DFT-HSE06 predicts that the (010) facet of hafnium copper germanide Hf2CuGe [P2_1/m, no. 11] (3.7 Å thick layer) has a near-Fermi-level density of states (DOS, window half-width ≈ 0.2 eV) of 0.765 states/eV per atom.
DFT-PBEsol predicts that SrMgPdSi2 [I-4m2] has a near-Fermi-level density of states (DOS, window half-width ≈ 0.2 eV) of 0.317 states/eV per atom, a Hill-averaged shear modulus G_H of 50.19 GPa, a Hill-averaged Young's modulus of 125.0 GPa, a c11 of 132.5 GPa, a c12 of 45.78 GPa and a c13 of 56.40 GPa.